4H-SiC, complex formed by a substitutional F impurity at the C site and a substitutional vanadium impurity at the Si site, 4H polytype, charge -1, spin 3/2, on the hexagonal site of Si and the quasi-cubic site of C, about Cs symmetry, nucleus: V with 1 F at 1.97 Å and 3 C at 2.04 to 2.13 Å, part of the defect and with the most spin by PBEsol on HSE06 geometries (remark: transition-metal guests' couplings missed their lab check; the orbital term is left out, and may be large) => isotropic part of the ⁵¹V A tensor -41.1 MHz, A_dip(⁵¹V) (A∥ = A_iso + 2A_dip) 34.3 MHz
monoclinic HfO2 (space group P21/c), vanadium (V, which isn't a vacancy) on Hf's site, charge -2, spin 3/2, about C1 symmetry, nucleus: V with 6 O at 2.04 to 2.29 Å, part of the defect and with the most spin by r2SCAN on HSE06 geometries (remark: transition-metal guests' couplings missed their lab check; the orbital term is left out, and may be large) => isotropic part of the ⁵¹V A tensor -118 MHz, A_dip(⁵¹V) (A∥ = A_iso + 2A_dip) 4.37 MHz